W4AgRhAl6 (P-3m1) / HSE06 (remark: doubtful: it includes the strain energy of another functional's geometry) / formation energy: -0.15 eV atom⁻¹
CdPbHg4Zn2Te8 (Cm) / PET-OMat-S (machine-learned potential) / formation energy: -0.25 eV atom⁻¹
BaSe2S (P-421m) / HSE06 / formation energy: -1.14 eV atom⁻¹
AgPt2CoAl4 (Cmmm) / r2SCAN / formation energy: -0.60 eV atom⁻¹
Cs2HfO3 (Cmce) / PBEsol / formation energy: -2.45 eV atom⁻¹
CaTiH6 (R-3m) / PBEsol (remark: doubtful: it relaxed to a cell whose proportions differ from the given one's by over 8%) / formation energy: -0.07 eV atom⁻¹
BaZnAsF (P4/nmm) / PET-MAD-S 1.6 (machine-learned potential) / formation energy: -2.15 eV atom⁻¹
Y4CuSeS2 (P2/m) / MACE-MPA-0 (machine-learned potential) / formation energy: -1.50 eV atom⁻¹
BeCd3Te3S (R3m) / PET-OMAD-S (machine-learned potential) / formation energy: -0.41 eV atom⁻¹
BeMgHgSe3 (Cm) / HSE06 / formation energy: -0.84 eV atom⁻¹
Ba2Pd4AuBi3 (P-4m2) / PBEsol / formation energy: -0.59 eV atom⁻¹
PuRhAl (P-62m) / mBEEF (remark: not the ground state; doubtful: it includes the strain energy of another functional's geometry) / formation energy: -0.81 eV atom⁻¹